Computed values

Intact adsorbed HfBr4 on SiO2(101) (α-cristobalite, single SiOH: 4.9 nm⁻²) (coverage 0.61 × 10¹⁴ cm⁻²) was studied in r2SCAN on r2SCAN+rVV10 geometries, where its adsorbate-induced vacuum level shift relative to the adsorbate-free surface equals 0.66 eV. Within LAK on r2SCAN geometries, an O atom (bonded to 2 Ga and 1 Zn; 2.86 Å from the defect) at an O vacancy (charge +2; the missing O was bonded to 1 In and 2 Ga; nearest metals Ga at 2.6 Å, In at 2.7 Å, Ga at 3.1 Å, Ga at 3.3 Å and Zn at 3.4 Å) in a-InGaZnO (In:Ga:Zn = 1:4:1) (remark: such values missed their lab check; a learned potential made the glass; includes a lasting rearrangement of the glass) is found to have a ¹⁷O quadrupolar coupling constant C_Q of 6.42 MHz. polar orthorhombic (Pca21) Hf0.5Zr0.5O2 with Al on 12.5% of the cation sites and Nb on 12.5% of the cation sites (cell and ions relaxed to zero stress, single Hf12Zr12Al4Nb4O64 SQS cell, single-domain state, 1 along the long axis, 3 along P measured from the fluorite phase) was studied in DFT-PBEsol (remark: not checked against measurements; functionals disagree widely), where its d33,f of a substrate-clamped film along the c axis equals -6.50 pm/V. Within r2SCAN + a Boltzmann size-effect model, ditantalum silicide (space group I4/mcm) ((100) surface orientation, in-plane transport direction orthogonal to [001], no grain boundaries, purely diffuse surface scattering) (remark: not checked against measurements; its bulk resistivity comes from a calculation that missed its lab check) is found to have a ρ(295 K) of a square wire, w = h = 5 nm of 77.6 μΩ·cm, a ρ(295 K) of a square wire, w = h = 10 nm of 60.2 μΩ·cm and a ρ(295 K) of a square wire, w = h = 20 nm of 51.3 μΩ·cm. the gas-phase reaction SiCl3(CH2CH2CH3) + cyclo[NHSiH2NHSiH2] → SiCl2(CH2CH2CH3)(cyclo[NSiH2NHSiH2]) + HCl (second reactant: a molecular model of a silazane ring of two Si; surface modeled: silicon nitride) was studied in PBE0-D3(BJ)//ωB97X-D3(BJ) (remark: not checked against measurements; a structure keeps a stray imaginary mode; part of the path wasn't followed, so the barrier may be higher), where its Δ‡H at 298 K (singlet PES, referenced to separated reactants) equals 38.0 kJ mol⁻¹. the reaction Mo(CH3C(CH2)(CH3)N)((CH3)3CN)(N(CH3)2)2* → Mo((CH3)3CN)(N(CH3)2)2* + CH3C(CH2)(CH3)N* on Si-terminated tetragonal MoSi2(112) was studied in RPBE//rev-vdW-DF2 (remark: the barrier may be far too high, as the path may not begin at the reactant's lowest pose), where its activation energy from the adsorbed reactant equals 2.05 eV. a pair of neutral Na and Ag atoms in vacuum (zero of energy at infinitely separated atoms, lowest electronic state obtained) was studied in scalar-relativistic MP2 (remark: not checked against measurements), where its pair potential V(r) at r = 0.5 Å equals 1012.2 eV, its pair potential V(r) at r = 0.6 Å equals 571.9 eV, its pair potential V(r) at r = 0.7 Å equals 342.6 eV, its pair potential V(r) at r = 0.8 Å equals 214.7 eV, its pair potential V(r) at r = 0.9 Å equals 138.6 eV and its pair potential V(r) at r = 1 Å equals 90.55 eV. Within ωB97M-V//ωB97X-D3(BJ), gaseous CrCl4 (name: chromium tetrachloride) is found to have a Cr 3d weight in the excess-electron MO of the relaxed anion of 56 %, a Cl 3p weight in the excess-electron MO of the relaxed anion of 40 % and a r_rms (added-electron orbital, anion at its optimized geometry) of 1.7 Å. S substituting for Al at the metastable form of the coincidence interface of Al3Sc(111) with N-terminated wurtzite AlN(000-1) (substitutional on Al (3.3 Å from the interface plane, one solute per 1.16 nm²), 4:13 commensurate cells, misorientation 13.9°, AlN strains 3.2% and 3.2%) was studied in DFT-r2SCAN (remark: not checked against measurements; an idealized interface, with no sites tried inside the AlN; the clean interface may be only metastable; the solute relaxes over 1 Å off that site), where its segregation energy from substitutional solution in the Al3Sc bulk (negative when the solute is bound) equals -1.67 eV. Within rev-vdW-DF2, the reaction Ti(N(CH3)2)(NH2)* → Ti(N(CH3)2)(NH)* + H* on N/Ti-terminated TiN(100) (remark: this method missed its lab check; the barrier may be too low, as DFT didn't follow the whole path) is found to have an activation energy from the adsorbed reactant of 0.80 eV. Within r2SCAN+rVV10, a C atom (in C5MoO5; bonded to O and Mo, and to Pt of the surface; one of 3 alike) of the adsorbed product of the step Mo(CO)6 → Mo(CO)5* + CO* on bare Pt(111) slab (coverage 0.94 × 10¹⁴ cm⁻²) (remark: the program warned about the relaxation's electronic state; the product may have lower forms) is found to have a bond length d(C-O) of 1.16 Å, a bond length d(C-Mo) of 2.14 Å, a distance from adsorbate C to the bonded surface Pt atom of 2.13 Å and a height relative to the topmost heavy atom of the surface before adsorption of 2.4 Å. the dissociation step [Ru(OH)2(H2O)4]⁺ = [Ru(OH)3(H2O)3] + H⁺ (aqueous) was studied in LC-ωPBE-D3(BJ)/SMD//B3LYP-D4 with no outer waters and a literature proton hydration energy (remark: the same calculation in ωB97M-V/SMD missed its lab check; the method's mean absolute error on like measurements is 4.1 log units), where its acid dissociation constant (pKa) at 25 °C equals 9.0. Within DD-PBE0, an interstitial O2 molecule in amorphous In-Ga-Zn oxide (In:Ga:Zn = 1:3:6) (at a site beside a void where it rests at charge 0 as a triplet O2 molecule, with O bonded to no metal, and O bonded to no metal) (remark: a learned potential made the glass; not checked against measurements, and a related check on crystals missed; one site in one model; includes a lasting rearrangement of the glass) is found to have an effective two-electron correlation energy (U_eff) of 0.17 eV. Ruddlesden-Popper Sr2TiO4 with 2 Zr for Ti in 4 formula units (lowest arrangement found, stress-free, space group P21/c, the ideal Ruddlesden-Popper cell's axes a ≤ b, single domain at 0 K and fixed strain) was studied in DFT (LDA) (remark: the same calculation in r2SCAN+rVV10 missed its lab check), where its large-signal ε_r (E ∥ b, ±1 MV/cm) equals 36.2, its ΔP_b from 0 to 1 MV/cm (E ∥ b) equals 3.12 μC/cm² and its ESD at 1 MV/cm along b equals 1.56 J/cm³. An In atom (bonded to 5 O; 3.66 Å from the defect) at an O vacancy holding one H (charge -1; as H on metal; the missing O was bonded to 3 In and 1 Ga; nearest metals Ga at 1.6 Å, In at 1.7 Å, In at 2.3 Å, In at 2.5 Å and Ga at 3.7 Å) in a-InGaZnO (In:Ga:Zn = 3:2:1) was studied in DFT-r2SCAN (remark: such values missed their lab check, which had only other elements; a learned potential made the glass; it may ionize in a larger cell; metals trap two of the electrons, and in HSE06 such forms are almost never as stable as charge +1), where its ¹¹⁵In NQCC (C_Q) equals 229 MHz and its quadrupolar asymmetry equals 0.32. NH3 adsorbed on bare GaAs(110) (coverage 0.74 per nm², intact) was studied in ωB97M-V//r2SCAN+rVV10 (remark: the same calculation in r2SCAN+rVV10 missed its lab check), where its adsorption energy (negative if bound) equals -1.34 eV. Randomly distributed substitutional Si on Pd sites in palladium silicide (space group P-62m) (3.2 defects per 100 lattice sites, i.e. 5% of the Pd sublattice) was studied in LDA on PBEsol geometries (remark: a cell changed shape, which a film might not allow), where its density of states at the Fermi level equals 0.19 states/(eV atom). Within ωB97M-V//ωB97X-D3(BJ), gas-phase cleavage of the parent ion SiF2BrI⁺ into the fragment ion SiF2Br⁺ and atomic I (remark: not checked against measurements) is found to have a ΔE of dissociation at 0 K of 1.39 eV. Within DFT-r2SCAN, a complex of C incorporated on the O sublattice and Sc incorporated on the Hf sublattice (C_O–Sc_Hf) in monoclinic hafnia (charge +2, at a 3-fold site of O, C1 symmetry, atom: the defect's C, with 2 O, 2 Hf and 1 Sc as neighbours) is found to have an Einstein wavenumber ν̃_E in the stiffest direction with the remaining atoms held fixed of 885 cm^-1, a single-atom vibrational frequency along the axis of intermediate stiffness with all other atoms frozen of 714 cm^-1 and an Einstein wavenumber along the softest principal axis (all other atoms fixed) of 488 cm^-1. Within scalar-relativistic r2SCAN, a pair of neutral Mo and Ta atoms in vacuum (lowest electronic state found, positive when Ta carries the partial positive charge) is found to have a dipole at 1.4 Å internuclear separation of -1.33 D, a dipole at 1.5 Å internuclear separation of -1.55 D, a dipole at 1.6 Å internuclear separation of -1.60 D, a dipole at 1.8 Å internuclear separation of -1.56 D and a dipole at 2 Å internuclear separation of -1.06 D. HfO2:(Y,F) in the polar Pca2₁ phase, 3.12% cation-site Y and 1.56% anion-site F (σ = 0, single SQS configuration, Hf31YO63F) was studied in HSE06 on r2SCAN+rVV10 geometries (remark: not checked against measurements), where its calculated band gap (counting any defect levels) equals 6.11 eV. Within B2GP-PLYP-D3(BJ)//ωB97X-D3(BJ), the gas-phase dissociation SiMe(NMe2)3 → SiMe(NMe2)2 + NMe2 (remark: not checked against measurements) is found to have a bond cleavage energy at 0 K of 4.17 eV. Within PBEsol on r2SCAN+rVV10 geometries, perovskite (SrTiO3)_8 containing 5 substitutional Ba at Sr positions (one fully relaxed SQS supercell, Cm symmetry, a_pc ≤ b_pc ≤ c_pc) (remark: this method missed its lab check) is found to have an ε_∞ along a of 6.07, a relative permittivity at optical frequencies for E ∥ b of 6.08 and an optical dielectric constant along the c axis of 6.08. the Σ67 (337)[1-10] symmetric tilt grain boundary in fcc Ir was studied in DFT-PBEsol (remark: not checked against measurements; the work of separation may be too high; may not be converged), where its work of separation equals 5.05 J m⁻². Within DFT-HSE06, a dangling bond on an N atom bonded to three Ga, near Si3N4/polar-GaN interfaces (interface 2 (Si3N4 on N-polar GaN(000-1)), 1.0 Å into the GaN) (remark: one site in one model; this method failed its lab check on Si and SiC) is found to have a defect transition level (0/-1) above E_V of GaN of 1.32 eV, an E_c − E(0/-1), GaN of 1.89 eV, a 0/-1 CTL referenced to the VBM of amorphous Si3N4 of 1.05 eV and a depth of the (0/-1) defect level below the conduction band edge of amorphous Si3N4 of 3.40 eV. gaseous AlH2(OSiH3) (name: dihydrido(siloxo)aluminium) was studied in ωB97X-D3(BJ), where its centre-to-ligand Al–H distance equals 1.576 Å, its d(Al–O) equals 1.683 Å, its H-Al-H bond angle equals 124 ° and its ∠H–Al–O equals 118 °. Within HSE06 on r2SCAN geometries, an O atom (neighbours Ga at 1.92 Å (which has 4 O), Zn at 1.97 Å (4 O), Zn at 1.99 Å (4 O), Zn at 2.05 Å (4 O); 2.48 Å from the defect) at an O vacancy (charge +2; the missing O was bonded to 1 In and 3 Zn; nearest metals Zn at 2.0 Å, Zn at 2.0 Å, Zn at 2.3 Å, In at 2.4 Å and In at 3.3 Å) in a-InGaZnO (In:Ga:Zn = 1:1:2) (remark: such values missed their lab check; a learned potential made the glass; includes a lasting rearrangement of the glass) is found to have a ¹⁷O quadrupolar coupling constant C_Q of 2.13 MHz and a quadrupolar asymmetry of 0.86. Within HSE06 on r2SCAN geometries, a Zn atom (bonded to 5 O; 2.70 Å from the defect) at an O vacancy (charge +2; the missing O was bonded to 3 In and 1 Zn; nearest metals In at 2.3 Å, In at 2.4 Å, In at 2.4 Å, Zn at 2.7 Å and Ga at 3.6 Å) in a-InGaZnO (In:Ga:Zn = 4:1:1) (remark: such values missed their lab check; a learned potential made the glass; includes a lasting rearrangement of the glass) is found to have an electric quadrupole interaction constant C_Q(⁶⁷Zn) of -27.3 MHz. Within HSE06+rVV10 on r2SCAN+rVV10 geometries, one In atom on a free-standing 1H-MoTe2 sheet with an isolated Mo vacancy (remark: the same calculation in r2SCAN+rVV10 missed its lab check) is found to have an E_bind at the most favourable binding site, free-atom reference, positive when bound of 4.03 eV, a transition-state energy for penetration relative to the free atom of -1.74 eV, a lowest-energy-site energy with respect to an adatom on the pristine monolayer of -2.58 eV and an energy at the top of the pass-through path measured from the adatom state on the pristine monolayer of -0.29 eV. P solute at the bcc Mo Σ17(530)[001] STGB (interstitial solute, areal density 3.46 nm⁻²) was studied in LAK + Landauer transport (remark: the same calculation in r2SCAN missed its lab check on pure metals' clean boundaries; the solute changed the boundary's structure; may not be converged), where its segregation-induced change in GB specific resistance equals 0.083 fΩ m², its specific resistance equals 1.02 fΩ m², its ⟨R⟩, average electron reflection probability equals 54.1 % and its area-normalised Landauer conductance, G/A equals 0.5307 ×10¹⁵ S/m². Within harmonic transition-state theory on rev-vdW-DF2, the reaction CH3O* → CH3* + O* on Co(0001) (remark: this method missed its lab check on barriers) is found to have a log10(k_1/s⁻¹), forward step, T = 200 °C of -0.6, a log10(k_1/s⁻¹), forward step, T = 300 °C of 1.8, a log10(k_1/s⁻¹), forward step, T = 400 °C of 3.5 and a log10(k_rev/s⁻¹) at 300 °C, per site at unit coverages of -2.9. HF adsorbed on fluorinated rutile SnO2(110), with 4.7 terminal F and 4.7 bridging F per nm² (coverage 0.78 per nm², intact) was studied in HSE06-D3//r2SCAN+rVV10 (remark: not checked against measurements; depends on the slab's thickness), where its adsorption energy (negative if bound) equals -0.37 eV.